| Compound | Space group | System | Theory | Remark | Result | experiment |
|---|---|---|---|---|---|---|
| Mg2CdZnS4 (101) | I-42m | outermost layer half a layer of S, subsurface Mg, from the bulk band edges | r²SCAN | - | ionization potential (IP) 6.7 eV | - |
| B4 zinc monoxide | - | substitutional Mg on the Zn site complexed with the O vacancy | HSE06 | - | metastable charge-state transition level (2+/+) referenced to the VBM 2.04 eV; metastable charge-state transition level (2+/+) under the CBM 0.49 eV; metastable charge-state transition level (+/0) referenced to the VBM 1.47 eV; metastable charge-state transition level (+/0) under the CBM 1.06 eV | - |
| SrGd1.25Y0.75O4 | Pnma | random solid solution | HSE06 | - | calculated E_gap 5.1 eV | - |
| C16H6O8Pb2 | C2/m | C vacancy, site 4i at 0.2 0 0.66 | r²SCAN+rVV10 with HSE06 band edges | further charges may be stable | charge-state transition level (+/0) referenced to the VBM 0.31 eV; charge-state transition level (+/0) under the CBM 2.94 eV; charge-state transition level (0/-) referenced to the VBM 2.83 eV; charge-state transition level (0/-) under the CBM 0.42 eV | - |
| Y2(CN2)3 | C2/m | Y vacancy | r²SCAN with HSE06 band edges | further charges may be stable | ZPL (e⁻ capture at q = -2) 1.73 eV; dFC (electron capture, initial charge state -2) 0.65 eV; ⟨ħω⟩ (e⁻ capture, initial q = -2) 52 meV; HR factor S, lower limit (e⁻ capture, charge state -2) 12.6; classical nonradiative multiphonon (NMP) barrier for electron capture in charge state -2 0.44 eV; emission maximum assuming radiative electron capture by a center of charge -2 1.08 eV | - |
| BaSrCu2O4 (001) | Amm2 | outermost layer O, subsurface Sr, from the bulk band edges | r²SCAN | - | ionization potential (IP) 3.2 eV | - |
| monoclinic hafnium(IV) oxide | - | interstitial Al, growth conditions giving the lowest defect formation energy | r²SCAN with HSE06 band edges | further charges may be stable | defect formation energy with EF halfway between the VBM and CBM 0.09 eV | - |
| 2H-silver aluminium oxide | - | substitutional C on the O site, atomic chemical potentials pinned by the products of host decomposition | r²SCAN with HSE06 band edges | - | E_f(q = +1, EF = E_VBM) 8.61 eV; E_f(q = 0, EF = E_VBM) 9.59 eV; E_f(q = -1, EF = E_VBM) 11.92 eV; E_f(q = -2, EF = E_VBM) 14.91 eV | - |
| sulvanite Cu3VS4 | - | substitutional F on the S site, growth conditions giving the lowest defect formation energy | r²SCAN with HSE06 band edges | - | E_f(q = +1, EF = E_VBM) 1.00 eV; E_f(q = 0, EF = E_VBM) 1.83 eV; E_f(q = -1, EF = E_VBM) 3.58 eV | - |
| 4H-zinc monosulfide | - | antisite S on the Zn sublattice, 2b site (1/3, 2/3, 0.25) | r²SCAN with HSE06 band edges | - | emission FWHM at 300 K for hole capture in charge state -1 0.53 eV | - |
| wurtzite-kesterite CZSiS | - | substitutional P on the Si site | HSE06 | - | charge-state transition level (+/0) referenced to the VBM 1.81 eV; charge-state transition level (+/0) under the CBM 1.24 eV; charge-state transition level (0/-) referenced to the VBM 1.86 eV; charge-state transition level (0/-) under the CBM 1.19 eV; charge-state transition level (-/2-) referenced to the VBM 2.99 eV; charge-state transition level (-/2-) under the CBM 0.07 eV | - |
| Ag0.5Cu1.5ZnSiS4 | Pc | random solid solution | r²SCAN | - | average nearest-neighbor distance d(Ag–S) 2.51 angstrom; average nearest-neighbor distance d(Cu–S) 2.32 angstrom | - |
| YAgTe2 | P-421m | Y self-interstitial, growth conditions giving the lowest defect formation energy | r²SCAN+rVV10 with HSE06 band edges | further charges may be stable | E_f(q = +3, EF = E_VBM) 0.58 eV; E_f(q = +2, EF = E_VBM) 1.45 eV; E_f(q = +1, EF = E_VBM) 2.65 eV | - |
| BaCuAgSb2 (112) | P4/nmm | outermost layer Cu, subsurface Sb | r²SCAN+rVV10 | - | work function Φ 4.0 eV | - |
| Mg(NO3)2 | Pa-3 | (110) surface, ending in half a plane of O over half a plane of O and NO | r²SCAN | - | surface formation energy 0.4 J m-2 | - |
| B-Ta2O5 | C2/c | - | r²SCAN | - | energy above hull (E_hull) 0.0 meV per atom; E_coh per atom 7.39 eV per atom; mass density 8.75 g/cm^3; formation energy E_f calculated with spin–orbit coupling (SOC) -3.085 eV per atom | Ta2O5 (rhombic): cohesive energy 7.1745 eV per atom (0 K), density 8.2 g/cm³; Ta2O5 (β, orthorhombic): formation enthalpy -2047.3 kJ/mol, or -3.0313 eV/atom |